Relaxed structures from a DFT study of interstitial B inside the layer in free-standing monolayer 1T-HfS2

They can include metastable forms and reference structures, such as a clean host or a free molecule. Learned potentials proposed many of the starting structures, and made any amorphous part.

A slab (BHf36S72, charge +2, net moment 1 μB), relaxed in HSE06:
109
Lattice="21.8967 0 0 -10.9484 18.9631 0 0 0 19" pbc="T T F"
S 12.748 1.067 7.92
S 16.365 1.086 7.868
S 14.606 4.208 7.941
S -1.807 7.338 7.931
S 12.768 7.372 7.939
S 16.423 7.357 7.916
S -3.659 10.53 7.897
S -0.003 10.516 7.894
S 3.647 10.503 7.91
S 7.298 10.507 7.922
S 10.947 10.547 7.943
S 14.583 10.545 7.917
S 9.123 13.631 7.87
S -5.497 13.729 7.931
S -1.844 13.703 7.894
S 1.805 13.685 7.877
S 5.457 13.66 7.883
S 7.22 16.81 7.854
S -0.029 16.87 7.909
S 3.61 16.859 7.882
S 20.209 0.884 8.032
S 9.108 1.072 7.975
S 7.289 4.209 8.026
S 10.94 4.217 7.963
S 18.324 4.15 8.002
S 1.84 7.335 7.965
S 5.482 7.352 7.976
S 9.121 7.367 7.964
S 12.755 13.793 8.002
S -3.676 16.889 7.964
S 10.871 17.065 8.037
S 5.469 1.077 8.075
S 0.022 4.13 8.1
S 3.667 4.198 8.076
S -7.36 16.918 8.098
S 1.836 1.059 8.254
B 9.652 18.219 8.806
Hf 18.233 6.34 9.346
Hf -5.475 9.482 9.337
Hf -1.831 9.485 9.328
Hf 1.815 9.49 9.347
Hf -3.65 12.636 9.328
Hf -0.018 12.632 9.313
Hf 3.615 12.623 9.31
Hf 7.252 12.581 9.34
Hf 14.606 12.621 9.347
Hf 9.015 15.642 9.252
Hf -1.823 15.79 9.346
Hf 1.79 15.783 9.31
Hf 5.397 15.759 9.294
Hf 3.574 18.954 9.338
Hf 7.107 18.95 9.251
Hf 7.356 0.007 9.445
Hf 10.94 -0.001 9.37
Hf 9.147 3.176 9.432
Hf 12.767 3.169 9.382
Hf 16.397 3.179 9.395
Hf 7.323 6.335 9.433
Hf 10.955 6.325 9.394
Hf 14.588 6.325 9.368
Hf 0.013 6.353 9.393
Hf 3.683 6.366 9.446
Hf 5.469 9.475 9.371
Hf 9.128 9.473 9.383
Hf 12.772 9.472 9.368
Hf 10.952 12.612 9.398
Hf -5.441 15.797 9.392
Hf 5.534 3.195 9.535
Hf 3.807 0.024 9.584
Hf -1.835 3.235 9.565
Hf 1.923 3.284 9.583
Hf -9.066 15.759 9.562
Hf 0.408 0.233 10.021
S 9.148 17.928 10.613
S 3.618 14.731 10.75
S 7.261 14.741 10.745
S 5.447 17.883 10.744
S 18.215 2.01 10.79
S 10.975 2.093 10.826
S 14.597 2.08 10.794
S 12.789 5.268 10.814
S 16.428 5.267 10.799
S -3.652 8.429 10.772
S -0.017 8.45 10.795
S 10.957 8.442 10.814
S 14.609 8.434 10.787
S 3.64 8.475 10.827
S 7.3 8.459 10.827
S -5.475 11.587 10.773
S -1.833 11.584 10.758
S 1.805 11.593 10.763
S 5.448 11.6 10.781
S 9.099 11.602 10.796
S 12.776 11.594 10.801
S -3.639 14.725 10.795
S -0.007 14.73 10.763
S 10.848 14.773 10.79
S -1.789 17.879 10.827
S 1.821 17.882 10.78
S 7.357 2.102 10.901
S -1.846 5.311 10.873
S 5.498 5.32 10.902
S 9.15 5.283 10.854
S 1.832 5.374 10.923
S -7.273 14.711 10.872
S -5.378 17.863 10.923
S 3.715 2.146 10.997
S 0.025 2.324 11.145
S -8.921 17.821 11.146

A slab (BHf36S72, charge +1), relaxed in HSE06:
109
Lattice="21.8967 0 0 -10.9484 18.9631 0 0 0 19" pbc="T T F"
S 10.948 16.396 7.74
S 1.948 1.219 7.895
S 19.947 1.22 7.897
S -7.299 16.837 8.13
S 7.3 16.838 8.133
S 5.546 1.12 8.155
S 16.352 1.119 8.158
S -0.001 4.22 8.245
S 9.118 13.58 8.234
S 12.778 13.579 8.232
S -3.637 16.855 8.236
S 3.638 16.855 8.239
S 9.138 1.08 8.28
S 12.761 1.08 8.282
S 7.321 4.247 8.321
S 14.577 4.247 8.322
S 3.664 4.262 8.279
S 18.232 4.261 8.281
S -1.831 7.377 8.335
S 1.831 7.378 8.335
S -3.657 10.515 8.348
S 0.001 10.52 8.343
S 3.657 10.515 8.35
S -5.48 13.655 8.28
S -1.825 13.674 8.302
S 1.827 13.675 8.304
S 5.481 13.656 8.283
S 0.001 16.86 8.274
S 10.949 4.236 8.352
S 5.484 7.377 8.368
S 9.13 7.372 8.389
S 12.767 7.372 8.388
S 16.413 7.376 8.367
S 7.305 10.502 8.366
S 10.948 10.484 8.359
S 14.591 10.501 8.364
Hf 10.947 18.752 8.469
Hf 3.696 0.041 9.42
Hf 18.203 0.041 9.423
Hf 9.171 15.757 9.485
Hf 12.726 15.757 9.482
Hf 1.828 3.151 9.617
Hf 20.067 3.154 9.621
Hf -5.482 15.799 9.634
Hf 5.483 15.799 9.639
Hf 7.312 -0.001 9.667
Hf 10.949 -0.001 9.712
Hf 14.586 -0.002 9.67
Hf 5.486 3.178 9.694
Hf 16.411 3.178 9.697
Hf 0.001 6.322 9.738
Hf -3.651 12.64 9.745
Hf 3.652 12.64 9.747
Hf 10.949 12.601 9.725
Hf -1.826 15.799 9.696
Hf 1.827 15.799 9.698
Hf 9.126 3.162 9.763
Hf 12.771 3.162 9.764
Hf -3.649 6.326 9.776
Hf 3.648 6.324 9.776
Hf 7.301 6.323 9.808
Hf 10.948 6.316 9.828
Hf 14.596 6.323 9.808
Hf -5.475 9.481 9.802
Hf -1.824 9.482 9.781
Hf 1.825 9.482 9.783
Hf 5.475 9.48 9.804
Hf 9.119 9.469 9.825
Hf 12.778 9.469 9.824
Hf 0 12.641 9.752
Hf 7.301 12.637 9.755
Hf 14.596 12.637 9.752
B 0.001 0.312 10.627
S -9.41 18.109 10.636
S 9.411 18.109 10.64
S 3.603 2.012 11.004
S 18.294 2.013 11.008
S -7.378 14.832 11.039
S 7.38 14.832 11.043
S 10.95 14.849 11.019
S -5.579 17.951 10.997
S 5.58 17.951 11.001
S 7.264 2.077 11.137
S 14.633 2.077 11.139
S -1.806 5.18 11.136
S 1.806 5.178 11.134
S -3.689 14.791 11.122
S 0 14.774 11.147
S 3.689 14.791 11.125
S -1.85 17.914 11.124
S 1.85 17.914 11.126
S 0.001 2.061 11.245
S 10.948 2.082 11.178
S 5.455 5.22 11.195
S 9.114 5.239 11.233
S 12.783 5.239 11.234
S 16.442 5.221 11.196
S -3.638 8.414 11.222
S 0 8.395 11.201
S 3.638 8.412 11.223
S 14.607 8.422 11.249
S -5.477 11.614 11.2
S -1.829 11.603 11.192
S 1.829 11.603 11.193
S 5.477 11.614 11.202
S 9.135 11.625 11.205
S 12.763 11.625 11.204
S 7.291 8.422 11.25
S 10.949 8.425 11.26

A slab (BHf36S72, charge +1), relaxed in HSE06:
109
Lattice="21.8967 0 0 -10.9484 18.9631 0 0 0 19" pbc="T T F"
S 2.016 1.11 7.815
S 10.996 16.663 7.815
S -7.221 16.812 7.941
S 5.565 1.082 7.996
S 3.652 4.242 8.046
S -5.432 13.641 8.03
S 12.795 13.604 7.996
S 9.102 13.68 8.045
S -3.581 16.847 8.03
S 9.162 1.068 8.076
S 12.785 1.065 8.137
S 7.294 4.235 8.089
S 10.93 4.232 8.109
S 14.549 4.243 8.136
S 5.449 7.382 8.128
S 9.101 7.388 8.113
S 12.749 7.382 8.109
S 16.419 7.36 8.138
S -3.628 10.499 8.114
S 0.003 10.517 8.144
S 10.928 10.529 8.088
S 14.605 10.495 8.076
S 7.28 10.554 8.127
S -1.785 13.673 8.095
S 1.842 13.702 8.144
S 0.042 16.857 8.113
S 16.425 1.081 8.222
S -0.142 4.169 8.191
S 18.226 4.199 8.222
S -1.847 7.346 8.166
S 1.793 7.358 8.154
S 3.641 10.54 8.153
S 5.473 13.732 8.153
S 3.663 16.891 8.165
S 7.268 17.003 8.19
S 20.114 1.03 8.251
Hf -10.583 18.753 9.003
Hf 1.847 3.179 9.367
Hf -9.024 15.693 9.36
Hf -5.408 15.765 9.404
Hf 9.119 15.775 9.366
Hf -7.154 18.932 9.36
Hf 10.958 0.003 9.544
Hf 5.491 3.159 9.504
Hf 9.119 3.173 9.529
Hf 7.287 6.328 9.548
Hf 10.924 6.335 9.549
Hf 9.112 9.489 9.547
Hf 12.76 9.48 9.528
Hf 16.425 9.473 9.545
Hf -7.262 12.596 9.471
Hf -3.618 12.62 9.511
Hf 10.959 12.629 9.503
Hf -1.789 15.788 9.511
Hf -3.591 18.955 9.471
Hf 14.569 0.024 9.613
Hf 12.734 3.18 9.571
Hf 16.331 3.214 9.606
Hf -0.028 6.29 9.581
Hf 3.638 6.331 9.563
Hf 14.562 6.346 9.572
Hf 18.213 6.335 9.614
Hf -1.82 9.467 9.585
Hf 1.814 9.475 9.582
Hf 5.465 9.487 9.568
Hf 0.016 12.633 9.566
Hf 7.285 12.648 9.562
Hf 3.65 12.655 9.581
Hf 1.84 15.806 9.583
Hf 5.487 15.843 9.58
Hf 18.162 0.127 9.789
Hf 19.92 3.172 9.789
B 20.516 0.797 10.113
S -9.074 17.881 10.716
S 3.608 2.049 10.829
S 10.979 14.815 10.829
S -0.022 1.869 10.869
S 7.278 2.084 10.931
S 1.821 5.152 10.942
S -5.471 11.602 10.948
S 12.783 11.619 10.931
S -7.27 14.751 10.856
S -3.651 14.751 10.914
S 7.397 14.811 10.941
S -5.461 17.884 10.856
S -1.834 17.901 10.947
S 9.319 18.048 10.868
S 10.907 2.11 10.982
S 14.514 2.131 11.034
S 5.459 5.233 10.962
S 9.101 5.267 10.976
S 12.732 5.292 10.997
S 16.36 5.329 11.035
S -3.667 8.449 11.019
S -0.001 8.405 11.016
S 3.647 8.408 11.005
S 7.296 8.431 10.987
S 10.938 8.448 10.976
S 14.575 8.463 10.982
S -1.827 11.593 10.989
S 1.83 11.587 11.01
S 5.491 11.602 11.005
S 9.146 11.62 10.962
S -0.004 14.75 10.988
S 3.669 14.763 11.015
S 1.798 17.915 11.017
S -1.846 5.301 11.101
S 5.435 17.911 11.1
S 18.014 2.242 11.185

A slab (BHf36S72, net moment 1 μB), relaxed in HSE06:
109
Lattice="21.8967 0 0 -10.9484 18.9631 0 0 0 19" pbc="T T F"
S 20.072 1.335 7.812
S 1.835 1.087 7.891
S 16.412 1.087 7.89
S 5.455 1.043 7.984
S 9.124 1.045 7.991
S 12.793 1.043 7.984
S 3.659 4.243 7.985
S 7.3 4.22 8.017
S 10.947 4.22 8.017
S 14.588 4.243 7.984
S 0.023 4.306 7.966
S 18.225 4.306 7.965
S -1.824 7.429 8.014
S 1.845 7.418 8.031
S 16.403 7.418 8.031
S -3.662 10.559 8.046
S 0.013 10.558 8.046
S -1.824 13.697 8.034
S -3.669 16.842 8.004
S 0.02 16.842 8.004
S 5.488 7.383 8.067
S 9.124 7.375 8.101
S 12.76 7.383 8.066
S 3.682 10.543 8.09
S 14.565 10.543 8.089
S -5.514 13.689 8.051
S 1.865 13.689 8.052
S 7.512 16.748 8.129
S 10.736 16.748 8.128
S -7.399 16.801 8.055
S 3.75 16.801 8.056
S 7.318 10.51 8.169
S 10.93 10.51 8.169
S 5.552 13.69 8.184
S 12.696 13.69 8.183
S 9.124 13.61 8.261
B 9.124 17.406 8.887
Hf -0.077 0.133 9.221
Hf 18.324 0.133 9.221
Hf 3.597 0 9.412
Hf 14.651 0 9.412
Hf 5.462 3.142 9.417
Hf 9.124 3.135 9.435
Hf 12.785 3.142 9.416
Hf 1.818 3.192 9.383
Hf 16.43 3.192 9.382
Hf -1.825 3.262 9.389
Hf -3.653 6.366 9.437
Hf 0.004 6.366 9.438
Hf -1.824 15.813 9.449
Hf -3.667 18.957 9.418
Hf 0.018 18.957 9.417
Hf 3.646 6.318 9.465
Hf 7.295 6.284 9.502
Hf 10.953 6.284 9.501
Hf 14.602 6.318 9.464
Hf -5.47 9.499 9.492
Hf -1.824 9.517 9.47
Hf 1.821 9.499 9.493
Hf 3.654 12.638 9.52
Hf 14.593 12.638 9.519
Hf -3.655 12.666 9.478
Hf 0.007 12.666 9.479
Hf -5.49 15.818 9.453
Hf 1.841 15.818 9.454
Hf 5.458 9.441 9.551
Hf 9.124 9.411 9.613
Hf 12.79 9.441 9.55
Hf 5.475 15.797 9.627
Hf 12.772 15.797 9.626
Hf 7.268 12.514 9.674
Hf 10.98 12.514 9.673
Hf 9.124 15.38 9.953
S -0.027 2.12 10.782
S 3.61 2.11 10.831
S 14.638 2.11 10.83
S 18.274 2.12 10.781
S 9.124 17.859 10.763
S -9.233 18.008 10.812
S 5.584 18.008 10.813
S 7.284 2.092 10.857
S 10.964 2.092 10.857
S 5.452 5.225 10.894
S 9.124 5.215 10.915
S 12.796 5.225 10.893
S -1.825 5.322 10.867
S 1.809 5.257 10.868
S 16.439 5.257 10.867
S 3.618 8.397 10.941
S 14.63 8.396 10.94
S -3.644 8.45 10.906
S -0.005 8.45 10.906
S -5.461 11.602 10.932
S -1.825 11.616 10.91
S 1.812 11.602 10.933
S -3.659 14.778 10.891
S 0.009 14.778 10.892
S -5.509 17.933 10.858
S -1.825 17.924 10.855
S 1.86 17.933 10.858
S 7.272 8.358 10.989
S 10.976 8.358 10.988
S 5.406 11.523 11.036
S 12.842 11.522 11.035
S -7.287 14.765 10.966
S 3.638 14.765 10.967
S 9.124 11.483 11.092
S 7.164 14.616 11.188
S 11.084 14.616 11.187

A slab (BHf36S72, charge -1), relaxed in r2SCAN+rVV10:
109
Lattice="21.7999 0 0 -10.8999 18.8793 0 0 0 19" pbc="T T F"
S 1.739 1.048 7.942
S 16.427 1.048 7.944
S 19.982 1.376 7.895
S 10.761 16.649 7.906
S 7.405 16.651 7.906
S 5.424 1.044 7.955
S 9.084 1.044 7.97
S 12.743 1.044 7.957
S 3.617 4.215 7.996
S 7.263 4.202 8.001
S 10.904 4.202 8.002
S 14.55 4.214 7.997
S -0.007 4.272 8.037
S 18.173 4.271 8.036
S 1.818 7.368 8.049
S 16.348 7.367 8.048
S -3.64 10.494 8.036
S 0.008 10.495 8.038
S -5.483 13.621 8.009
S -1.816 13.631 8.002
S 1.85 13.621 8.012
S -7.334 16.742 7.977
S 3.701 16.742 7.979
S -3.647 16.769 7.97
S 0.014 16.77 7.972
S 5.451 7.349 8.053
S 9.083 7.349 8.064
S 12.715 7.348 8.052
S -1.816 7.372 8.055
S 3.656 10.487 8.058
S 7.284 10.495 8.12
S 10.882 10.495 8.119
S 14.511 10.487 8.055
S 5.516 13.607 8.076
S 12.65 13.607 8.073
S 9.083 13.655 8.202
B 9.083 17.343 8.236
Hf 7.479 18.845 9.315
Hf 10.688 18.845 9.313
Hf 1.774 3.129 9.404
Hf 5.421 3.124 9.405
Hf 9.083 3.126 9.418
Hf 12.745 3.124 9.406
Hf 16.393 3.128 9.406
Hf -5.494 15.749 9.407
Hf -1.817 15.742 9.42
Hf 1.86 15.749 9.41
Hf -7.359 18.868 9.359
Hf -3.66 18.87 9.391
Hf 0.027 18.871 9.393
Hf 3.726 18.868 9.362
Hf -1.816 3.18 9.544
Hf -3.631 6.308 9.495
Hf -0.003 6.309 9.496
Hf 3.62 6.285 9.473
Hf 7.259 6.271 9.476
Hf 10.908 6.271 9.476
Hf 14.547 6.285 9.472
Hf 5.451 9.433 9.514
Hf 9.083 9.413 9.543
Hf 12.716 9.433 9.511
Hf -5.451 9.45 9.489
Hf -1.817 9.462 9.486
Hf 1.818 9.451 9.491
Hf -3.644 12.607 9.45
Hf 0.012 12.607 9.452
Hf 3.658 12.593 9.482
Hf 14.51 12.593 9.479
Hf 5.522 15.722 9.492
Hf 12.644 15.722 9.49
Hf 7.285 12.574 9.605
Hf 10.883 12.574 9.603
Hf 9.084 15.681 9.809
S 3.606 2.07 10.825
S 7.252 2.078 10.84
S 10.914 2.078 10.841
S 14.561 2.07 10.827
S -5.497 17.847 10.817
S -1.817 17.846 10.832
S 1.863 17.847 10.82
S -9.185 17.864 10.78
S 5.552 17.864 10.782
S -0.004 2.064 10.852
S 18.171 2.065 10.853
S 1.818 5.22 10.899
S 5.44 5.203 10.887
S 9.083 5.202 10.892
S 12.727 5.203 10.887
S 16.348 5.221 10.899
S 10.913 8.347 10.949
S -3.638 8.431 10.928
S 0.004 8.431 10.929
S 3.623 8.375 10.929
S 14.544 8.376 10.928
S -5.45 11.567 10.907
S -1.817 11.579 10.895
S 1.816 11.567 10.909
S -7.295 14.71 10.885
S -3.652 14.718 10.855
S 0.018 14.719 10.857
S 3.663 14.71 10.887
S -1.817 5.318 10.953
S 7.255 8.347 10.95
S 5.413 11.511 10.971
S 9.084 11.488 11.027
S 12.754 11.511 10.968
S 7.174 14.628 11.077
S 10.994 14.627 11.077
S 9.084 17.922 11.105

A slab (BHf36S72, charge -1), relaxed in r2SCAN+rVV10:
109
Lattice="21.7999 0 0 -10.8999 18.8793 0 0 0 19" pbc="T T F"
S 9.085 7.372 7.947
S 9.084 13.663 7.946
S 1.95 1.109 7.974
S 5.496 1.055 7.963
S 9.087 1.053 7.956
S 12.676 1.055 7.973
S 16.222 1.106 7.989
S 3.671 4.225 7.983
S 7.281 4.216 7.951
S 10.89 4.215 7.955
S 14.498 4.224 7.991
S 1.77 7.312 8.034
S 16.397 7.31 8.037
S 5.449 7.369 7.964
S 12.719 7.368 7.966
S -3.611 10.452 8.029
S -0.02 10.453 8.03
S 3.607 10.484 7.992
S 7.261 10.523 7.962
S 10.908 10.523 7.962
S 14.561 10.482 7.99
S -5.426 13.617 7.991
S -1.815 13.606 8.001
S 1.796 13.619 7.996
S 5.423 13.648 7.988
S 12.744 13.645 7.983
S -7.227 16.784 7.989
S -3.617 16.769 7.977
S -0.011 16.77 7.982
S 3.597 16.786 7.999
S 7.186 16.834 8.005
S 10.981 16.827 7.995
S 19.981 0.903 8.052
S -1.817 7.282 8.092
S -0.072 4.11 8.154
S 18.236 4.109 8.159
Hf 9.082 15.782 9.306
Hf 3.724 0.006 9.434
Hf 7.291 0.009 9.409
Hf 10.877 0.009 9.414
Hf 14.444 0.009 9.447
Hf 5.465 3.169 9.41
Hf 9.083 3.167 9.391
Hf 12.701 3.171 9.419
Hf 3.632 6.29 9.415
Hf 7.27 6.314 9.384
Hf 10.898 6.314 9.387
Hf 14.536 6.293 9.42
Hf 5.447 9.448 9.403
Hf 12.721 9.448 9.403
Hf 9.084 9.47 9.383
Hf -7.252 12.576 9.425
Hf -3.625 12.552 9.446
Hf -0.005 12.552 9.448
Hf 3.622 12.576 9.428
Hf 7.26 12.618 9.407
Hf 10.909 12.618 9.406
Hf -9.044 15.741 9.428
Hf -5.423 15.716 9.421
Hf -1.816 15.716 9.42
Hf 1.792 15.716 9.428
Hf 5.413 15.742 9.438
Hf 0.283 0.044 9.47
Hf 17.89 0.052 9.491
Hf 1.839 3.159 9.465
Hf 16.327 3.164 9.475
Hf -0.023 6.202 9.541
Hf 18.193 6.203 9.544
Hf -1.815 9.383 9.503
Hf 1.807 9.402 9.453
Hf 16.362 9.402 9.453
Hf 19.985 2.894 9.757
B 19.991 0.598 9.949
S 7.296 2.105 10.839
S 10.869 2.106 10.844
S 5.486 5.264 10.845
S 9.083 5.267 10.826
S 7.28 8.412 10.828
S 10.888 8.413 10.829
S 5.462 11.553 10.849
S 9.085 11.565 10.831
S 12.708 11.555 10.847
S 7.297 14.724 10.821
S 10.876 14.726 10.818
S 3.738 2.088 10.87
S 14.43 2.092 10.881
S 1.887 5.279 10.915
S 12.682 5.267 10.851
S 16.281 5.282 10.921
S -3.647 8.381 10.929
S 0.016 8.38 10.928
S 3.662 8.404 10.864
S 14.506 8.407 10.866
S -5.452 11.529 10.877
S -1.816 11.529 10.901
S 1.82 11.527 10.879
S -7.237 14.671 10.864
S -3.621 14.671 10.869
S -0.012 14.671 10.872
S 3.606 14.67 10.87
S -8.946 17.79 10.94
S -5.389 17.816 10.864
S -1.817 17.82 10.855
S 1.755 17.816 10.873
S 5.315 17.788 10.95
S 9.09 17.863 10.85
S 0.295 2.159 11.046
S -1.815 5.209 11.033
S 17.876 2.162 11.054

A slab (BHf36S72, charge -1, net moment 2 μB), relaxed in r2SCAN+rVV10:
109
Lattice="21.7999 0 0 -10.8999 18.8793 0 0 0 19" pbc="T T F"
S 19.983 1.334 7.901
S 7.434 16.686 7.881
S 10.743 16.677 7.881
S -3.645 16.78 7.943
S 0.016 16.781 7.946
S 1.741 1.04 7.958
S 5.421 1.045 7.953
S 9.086 1.049 7.958
S 12.751 1.045 7.957
S 16.429 1.042 7.963
S 3.615 4.212 7.984
S 7.263 4.207 7.982
S 10.909 4.207 7.984
S 14.556 4.212 7.989
S -0.002 4.258 8.022
S 18.173 4.258 8.023
S -1.814 7.365 8.036
S 1.821 7.364 8.031
S 5.453 7.354 8.039
S 12.719 7.354 8.039
S 16.35 7.364 8.032
S -3.638 10.49 8.011
S 0.01 10.49 8.01
S 3.661 10.486 8.033
S 14.512 10.486 8.032
S -5.477 13.626 7.991
S -1.814 13.635 7.977
S 1.85 13.626 7.992
S -7.346 16.744 7.979
S 3.719 16.744 7.983
S 9.086 7.357 8.05
S 7.286 10.501 8.095
S 10.886 10.5 8.095
S 5.512 13.633 8.081
S 12.66 13.631 8.079
S 9.086 13.678 8.214
B 9.089 17.4 8.217
Hf 3.551 0.008 9.374
Hf 7.245 0.011 9.387
Hf 10.925 0.011 9.389
Hf 14.619 0.009 9.379
Hf 1.776 3.13 9.411
Hf 5.424 3.135 9.395
Hf 9.084 3.137 9.402
Hf 12.746 3.136 9.399
Hf 16.396 3.132 9.414
Hf -3.636 12.599 9.422
Hf 0.007 12.599 9.421
Hf -1.817 15.747 9.397
Hf -5.455 15.757 9.385
Hf 1.822 15.757 9.385
Hf 7.469 18.85 9.358
Hf 10.702 18.847 9.354
Hf -1.812 3.178 9.523
Hf -3.627 6.305 9.479
Hf 0 6.305 9.479
Hf 3.622 6.283 9.459
Hf 7.261 6.275 9.459
Hf 10.909 6.275 9.46
Hf 14.55 6.283 9.46
Hf -5.445 9.442 9.472
Hf 1.817 9.441 9.472
Hf 5.452 9.425 9.504
Hf 9.085 9.413 9.534
Hf 12.721 9.424 9.503
Hf -1.815 9.456 9.463
Hf 3.644 12.57 9.452
Hf 14.528 12.573 9.451
Hf -9.064 15.712 9.534
Hf 5.431 15.71 9.539
Hf 7.275 12.556 9.574
Hf 10.9 12.552 9.571
Hf 9.091 15.653 9.844
S 3.613 2.08 10.836
S 7.257 2.087 10.835
S 10.912 2.087 10.835
S 14.557 2.08 10.84
S -3.643 14.717 10.838
S 0.014 14.717 10.839
S -5.481 17.844 10.808
S -1.815 17.844 10.814
S 1.85 17.844 10.81
S -9.167 17.863 10.8
S 5.54 17.862 10.803
S -0.006 2.076 10.867
S 18.178 2.077 10.867
S 1.819 5.23 10.89
S 5.443 5.212 10.875
S 9.085 5.211 10.877
S 12.728 5.213 10.876
S 16.352 5.231 10.892
S -1.814 5.314 10.934
S -3.633 8.431 10.915
S 0.005 8.43 10.914
S 3.623 8.381 10.919
S 7.257 8.354 10.942
S 10.914 8.355 10.943
S 14.548 8.382 10.919
S -5.441 11.571 10.886
S -1.814 11.58 10.87
S 1.813 11.571 10.886
S -7.26 14.707 10.896
S 3.63 14.707 10.897
S 5.413 11.524 10.952
S 9.086 11.501 11.006
S 12.758 11.524 10.951
S 10.991 14.65 11.067
S 7.184 14.653 11.067
S 9.083 17.898 11.119

A slab (BHf36S72, charge -1), relaxed in r2SCAN+rVV10:
109
Lattice="21.7999 0 0 -10.8999 18.8793 0 0 0 19" pbc="T T F"
S 19.985 1.322 7.835
S 1.823 1.087 7.9
S 16.346 1.087 7.9
S 5.432 1.045 7.985
S 9.084 1.045 7.981
S 12.737 1.045 7.984
S 3.641 4.222 7.985
S 7.266 4.2 8.005
S 10.903 4.2 8.005
S 14.528 4.222 7.985
S 0.022 4.283 7.974
S 18.147 4.284 7.974
S 5.46 7.349 8.036
S 12.709 7.35 8.037
S -1.816 7.395 8.005
S 1.834 7.383 8.022
S 16.335 7.383 8.022
S -3.644 10.516 8.028
S 0.012 10.516 8.028
S -5.485 13.638 8.025
S -1.816 13.645 8.018
S 1.854 13.638 8.024
S -7.362 16.746 8.041
S 3.73 16.746 8.041
S -3.651 16.776 7.993
S 0.019 16.776 7.993
S 9.085 7.339 8.071
S 3.66 10.501 8.06
S 7.286 10.466 8.128
S 10.883 10.466 8.128
S 14.509 10.501 8.061
S 7.466 16.691 8.123
S 10.704 16.692 8.123
S 5.522 13.637 8.151
S 9.084 13.554 8.207
S 12.647 13.637 8.152
B 9.085 17.329 8.907
Hf -0.065 0.138 9.258
Hf 18.234 0.138 9.257
Hf 3.587 0.003 9.419
Hf 14.582 0.003 9.418
Hf 5.442 3.133 9.42
Hf 9.084 3.127 9.432
Hf 12.727 3.133 9.42
Hf -1.815 3.246 9.403
Hf 1.813 3.182 9.399
Hf 16.356 3.181 9.399
Hf -3.635 6.341 9.442
Hf 0.004 6.341 9.442
Hf -1.816 15.747 9.441
Hf -5.468 15.751 9.446
Hf 1.837 15.751 9.445
Hf -3.65 18.874 9.418
Hf 0.019 18.874 9.418
Hf 3.634 6.297 9.457
Hf 7.265 6.265 9.483
Hf 10.904 6.265 9.483
Hf 14.535 6.296 9.457
Hf 5.436 9.41 9.521
Hf 12.733 9.41 9.522
Hf -5.446 9.463 9.479
Hf -1.816 9.481 9.461
Hf 1.815 9.463 9.479
Hf -3.641 12.616 9.465
Hf 0.009 12.616 9.465
Hf 3.641 12.589 9.497
Hf 14.528 12.589 9.499
Hf 9.084 9.379 9.574
Hf 7.238 12.465 9.638
Hf 10.93 12.465 9.638
Hf 5.457 15.733 9.602
Hf 12.712 15.733 9.603
Hf 9.084 15.298 9.92
S -0.023 2.12 10.813
S 3.602 2.105 10.845
S 14.567 2.105 10.845
S 18.192 2.119 10.813
S 9.085 17.773 10.79
S -9.177 17.919 10.83
S 5.547 17.919 10.829
S 7.256 2.086 10.863
S 10.913 2.086 10.863
S 1.805 5.245 10.881
S 5.433 5.212 10.89
S 9.084 5.202 10.91
S 12.736 5.212 10.891
S 16.364 5.244 10.881
S -1.815 5.303 10.879
S -3.628 8.422 10.904
S -0.003 8.422 10.904
S 3.607 8.369 10.927
S 14.562 8.368 10.928
S -5.438 11.554 10.919
S -1.816 11.57 10.907
S 1.807 11.554 10.919
S -3.641 14.714 10.887
S 0.01 14.714 10.887
S -1.816 17.844 10.858
S -5.48 17.852 10.871
S 1.849 17.852 10.87
S 7.242 8.331 10.964
S 10.926 8.331 10.964
S 5.387 11.474 11.018
S 12.782 11.474 11.019
S -7.256 14.698 10.954
S 3.625 14.698 10.954
S 9.084 11.431 11.06
S 7.13 14.546 11.164
S 11.037 14.546 11.165
